{"formula": "Lu4Al2O9", "sg": "P21/c", "xc": "r2SCAN+rVV10", "bulk modulus [GPa]": 154}
{"formula": "rhombohedral ZnCrF6", "sg": "#148", "xc": "r2SCAN+U", "bulk modulus [GPa]": 32}
{"formula": "monoclinic Cs3AlO3", "sg": "#14", "xc": "r2SCAN+rVV10", "bulk modulus [GPa]": 33}
{"formula": "trigonal Sn4SbTe7", "sg": "#164", "xc": "r2SCAN+rVV10", "bulk modulus [GPa]": 34}
{"formula": "rhombohedral Sr3Bi2Te2S4", "sg": "#166", "xc": "r2SCAN+rVV10", "bulk modulus [GPa]": 38}
{"formula": "monoclinic Ba2MnV2O8(OH)", "sg": "#11", "xc": "r2SCAN+U", "bulk modulus [GPa]": 80}
{"formula": "Na6Au2Zn", "sg": "R-3m", "xc": "r²SCAN", "bulk modulus [GPa]": 22}
{"formula": "orthorhombic Sc3Ir4Al", "sg": "#47", "xc": "r²SCAN", "bulk modulus [GPa]": 194}